First-principles data

| Crystal | Symmetry | Case | Theory | Result | expt. |
|---|---|---|---|---|---|
| NpPu6O12 | R-3 | - | r2SCAN | formation energy per atom -3.55 eV/atom | - |
| trigonal Cr5Si | P-3m1 | (11-20) facet | r2SCAN | surface energy per unit area 2.32 J/m^2 | - |
| orthorhombic CaZrO3 | Pnma | - | r2SCAN0, of the electrons alone, at long wavelengths | refractive index 1.954; birefringence Δn 0.014 | refractive index 2.05 (orthorhombic perovskite, at 589 nm, least principal value) |
| hexagonal Zr5Al4 | P63/mcm | (30-34) facet | r2SCAN | surface energy per unit area 1.84 J/m^2 | - |
| rhombohedral Sr6ScGa(BO3)6 | R-3 | - | DD-r2SCANH with spin-orbit coupling | computed energy gap 8.53 eV | - |
| tetragonal Ba3Sn2O7 | I4/mmm | - | HSE06 (on a learned potential's structures, which DFT didn't relax again where its forces were small, with any size correction from that potential's own relaxations, and in HSE06's lattice) | O vacancy migration barrier for 3D diffusion (HSE06) 2.42 eV | - |
| monoclinic Zr6N5 | C2/m | dilute solid solution of gold | r2SCAN | enthalpy of solution of Au 3.15 eV; enthalpy of solution of Au at saturation 4.53 eV; Au-induced volume change per dopant atom 19.8 Å3 | - |
| orthorhombic Ho8Cr7TeO32 | I222 | - | r2SCAN+U | modulus of elasticity in shear 52 GPa; Young's modulus E 139 GPa | - |
| tetragonal Sc5GeTe4 | I4/m | (310) facet | PBEsol | surface energy per unit area 0.52 J/m^2 | - |
| Cs2LiVO4 | Cmc21 | - | r2SCAN+rVV10 | total magnetic moment per atom 0.00 μB/atom | - |
| monoclinic Ni7SnB16O32 | C2 | - | r2SCAN+U | modulus of elasticity in shear 87 GPa; Young's modulus E 226 GPa | - |
| RbLuSe2 | R-3m | (10-14) surface | the study of adsorption in HSE06 (starting from r2SCAN+rVV10's structures) | E_ads(H) from HSE06 1.73 eV | - |
| tetragonal B16SbAs8P7 | I-4 | - | r2SCANh | formation energy per atom -0.23 eV/atom | - |
| triclinic Ca13Ir2 | P-1 | - | r2SCAN | crystal density 2.61 g/cm³; energy relative to competing phases 17 meV per atom; cohesive energy per atom 2.93 eV/atom; DOS(E_F) 0.77 per eV per atom | - |
| triclinic C4P2F12 | P-1 | - | r2SCAN+rVV10 | computed energy gap 4.24 eV | - |
| rhombohedral Ta2W5 | R-3m | (10-17) facet | LDA | electron work function 4.98 eV | - |